| Formula | Theory | Remark | Thermodynamic threshold energy at 0 K [eV] |
|---|---|---|---|
| the gas-phase dissociative electron attachment e⁻ + SnHMe3 → SnMe3 + H⁻ | CCSD(T)//ωB97X-D3(BJ) | not checked against measurements | 2.55 |
| gas-phase negative ion formation via e⁻ + Zr(SiH$_3$)Cl$_3$ → Zr(SiH$_3$)Cl$_2$ + Cl⁻ | B2GP-PLYP-D3(BJ)//ωB97X-D3(BJ) | not checked against measurements | 1.68 |
| gas-phase dissociative electron attachment e⁻ + HfBr(NMe2)3 → Hf(NMe2)3⁻ + Br | PBE0-D3(BJ)//ωB97X-D3(BJ) | not checked against measurements | 4.88 |
| the gas-phase dissociative ionization e⁻ + ZnEt(OH) → Zn(OH)⁺ + C2H5 + 2 e⁻ | B2GP-PLYP-D3(BJ)//ωB97X-D3(BJ) | not checked against measurements | 11.58 |